formula, system, theory, remark, QCC C_Q for Zn-67 [MHz], quadrupolar asymmetry
InGaZnO₄ in the amorphous state, "Zn atom (bonded to 4 O; 3.68 Å from the defect) at interstitial H (charge +1; as a hydroxyl; nearest metals Ga at 2.4 Å, In at 2.5 Å, In at 2.7 Å, In at 2.9 Å and In at 3.0 Å)", r2SCAN, such values missed their lab check; a learned potential made the glass, 33.9, 0.44